Computed values

HISS+SOC gives a neutral selenium vacancy (V(Se)) in monoclinic PbSnSSe [P2/m, no. 10] (simulation box of 32 atoms) a computed largest energy gap near the Fermi level of 0.263 eV and a computed highest occupied to lowest unoccupied eigenvalue gap of 0.263 eV. DFT-HSE06 predicts that Ge substituting for P (site 1 of 4) in Ga3Al2NP4 [Cm] (1 in 12) has a computed largest energy gap near the Fermi level of 1.067 eV and a computed highest occupied to lowest unoccupied eigenvalue gap of 0.000 eV. HISS predicts that a neutral chromium vacancy (V(Cr)) (6-fold site) in triclinic KCr₃O₈ [P-1, no. 2] (simulation box of 36 atoms) has a computed largest energy gap near the Fermi level of 1.521 eV, a computed highest occupied to lowest unoccupied eigenvalue gap of 0.702 eV, a net magnetic moment of the simulation cell (spin only) of 3 μB and a maximum spin magnetic moment on a single atom of 1.591 μB. DFT-HSE06 predicts that orthorhombic Mg₃CdO₄ [Cmmm, no. 65] has a computed largest energy gap near the Fermi level of 4.027 eV and a computed highest occupied to lowest unoccupied eigenvalue gap of 4.027 eV.